Computed values

[r2SCAN+SOC] hexagonal Hf4AuZnC2 in P-6m2, (11-20)-oriented surface, film 8.1 angstroms in thickness: calculated band gap = 0.00 eV
[r2SCAN+rVV10] ScSbSeTe2, ultrathin sheet: ionization potential = 5.46 eV
[MGGAC] LaScSe2, thin film exposing the (11-20) face, ~12 Å thick, indexed on the ordered crystal's axes: calculated band gap = 0.00 eV
[r2SCAN meta-GGA] tetragonal Ba3In2O6 in I4/mmm, Lu_Ba (8-fold site), 1/9 substitution: lattice constant a = 4.206 Å, lattice constant c = 21.00 Å, mean distance from the doped site to its 8 nearest neighbours = 2.458 Å, change in volume per atom = -3.108 %
[r2SCAN meta-GGA] SnPtS2Se2, Vac_Se⁰ (next to 1 Pt and 2 Sn) in a sheet, periodic cell with 36 atoms (remark: doubtful): electron affinity = 4.62 eV
[r2SCAN meta-GGA] Hf2ZrC3 in I4/mmm: energy of formation = -1.11 eV per atom
[BLYP] orthorhombic Sr2Ni4Ga3Sn in C222, Zn_Ni (site 2 of 3), 1/12 substitution (remark: doubtful: it includes the strain energy of another functional's geometry): substitution energy = 0.33 eV
[r2SCAN meta-GGA] NaNiAsO4 in P-1, neutral O vacancy (3-fold site), 42-atom cell: calculated widest gap near the Fermi level = 1.862 eV, calculated gap between filled and empty levels = 1.862 eV
[r2SCAN meta-GGA] tetragonal TiS in I41md, Bi_Ti, 1/18 substitution (remark: doubtful: the moment doesn't fit the electron count, so bands are partly filled on this k-mesh): net spin moment of the cell = 0.885 μB, largest spin moment on one atom = 0.225 μB
[r2SCAN-L] Ge18S18AsSe17, ultrathin sheet: density of states within about 0.4 eV of the Fermi level = 0.225 states/eV per atom
[r2SCAN meta-GGA] rhombohedral NiAgF2 in R-3m, (11-20)-oriented surface, film 5.8 angstroms in thickness: net moment = 0.48 μB per atom
[r2SCAN+SOC] hexagonal WRh3 in P63/mmc, Sr_Rh, 8.33% Sr doping: density of states within about 0.4 eV of the Fermi level = 0.745 states/eV per atom
[DFT (PBEsol)] Rb2LaBiSe4 in P2/m, Ge substituting for Bi, 1 in 4: substitution energy = 1.52 eV
[r2SCAN meta-GGA] cubic Hf3N4, La_Hf, 1/12 substitution (remark: doubtful): substitution energy = 3.69 eV
[HSE06 hybrid DFT] rhombohedral V2CrGaO6 in R3: calculated gap between filled and empty levels = 2.539 eV, largest spin moment on one atom = 2.544 μB
[HSE06 hybrid DFT] cubic Ba3CaO4 in Pm-3m (remark: doubtful: two programs disagree under PBEsol): energy of formation = -2.60 eV per atom